DFT results

## Ti3FeIrGa3 (P-6)
vdW-DF2 results
remark: doubtful: it includes the strain energy of another functional's geometry
energy of mixing from Ti3Ir2Ga3 and Ti3Fe2Ga3 in the P-62m structure: -11.42 meV/atom